Pb6S3SeTe2 (space group C2/m, no. 12)
functional: HSE06
calculated lowest direct band-gap energy E_dir: 0.819 eV

chalcopyrite AgInTe2, -2.4% biaxial strain in the (100) plane, other dimensions held
functional: GW (G₀W₀@HSE06)
calculated lowest direct band-gap energy E_dir: 1.196 eV
measured: unstrained AgInTe2 (I-42d): smallest direct gap = 1.12 eV (300 K, absorption)